Calculated properties

single Mn atom adsorbed on Au(111) at a biaxial strain of −1.5% by transition-state theory on RPBE with r2SCAN+rVV10's prefactor (remark: not checked against measurements; the prefactor is assumed, and may be tenfold off) -> surface exchange rate per path for the adatom at 25 °C 1.7e+07 s⁻¹, surface exchange rate per path for the adatom at 100 °C 1.8e+08 s⁻¹, surface exchange rate per path for the adatom at 250 °C 2.7e+09 s⁻¹, surface exchange rate per path for the adatom at 400 °C 1.2e+10 s⁻¹
single Ge atom adsorbed on Cu(110) by transition-state theory on RPBE with r2SCAN+rVV10's prefactor (remark: the same calculation in r2SCAN+rVV10 missed its lab check on barriers; the prefactor is assumed, and may be tenfold off) -> surface exchange rate per path for the adatom at 25 °C 7.2e+06 s⁻¹, surface exchange rate per path for the adatom at 100 °C 9.3e+07 s⁻¹, surface exchange rate per path for the adatom at 250 °C 1.7e+09 s⁻¹, surface exchange rate per path for the adatom at 400 °C 8.6e+09 s⁻¹
a single Cr adatom on Al(100) by transition-state theory on r2SCAN+rVV10 (remark: this method missed its lab check on barriers; the prefactor is assumed, and may be tenfold off) -> surface exchange rate per path for the adatom at 25 °C 200000 s⁻¹, surface exchange rate per path for the adatom at 100 °C 6e+06 s⁻¹, surface exchange rate per path for the adatom at 250 °C 2.9e+08 s⁻¹, surface exchange rate per path for the adatom at 400 °C 2.5e+09 s⁻¹
single Ga atom adsorbed on W(100) by transition-state theory on PBEsol with r2SCAN+rVV10's prefactor (remark: the same calculation in r2SCAN+rVV10 missed its lab check on barriers; the prefactor is assumed, and may be tenfold off) -> surface exchange rate per path for the adatom at 25 °C 1.7e-19 s⁻¹, surface exchange rate per path for the adatom at 100 °C 3.7e-13 s⁻¹, surface exchange rate per path for the adatom at 250 °C 6.1e-06 s⁻¹, surface exchange rate per path for the adatom at 400 °C 0.061 s⁻¹